We ran DFT-r2SCAN on As3 Ba2 Pt4 Sn1 in P-4m2 and found that its width of hyperbolic range is 0.00 eV and its mean interband ε2 from 800 to 2500 nm is 28.
We ran r²SCAN+rVV10 on C in R-3m and found that its colour CIELAB (L*) is 55, its colour CIELAB (a*) is 1, its colour CIELAB (b*) is 1 and its colour CIELAB (C*) is 1.
We ran r²SCAN+rVV10 on Bi2 Hg1 in I4/mmm and found that its states at the Fermi level is 0.43 per eV per atom.
When Np1 O6 Se2 in P2_1/c is calculated with DFT-r2SCAN, the shear modulus is 28.4 GPa, the Young's modulus is 71.1 GPa, the Poisson ratio is 0.25, the density is 6.13 g/cm³, the hydrostatic bulk modulus is 42.1 GPa and the universal anisotropy index is 1.2.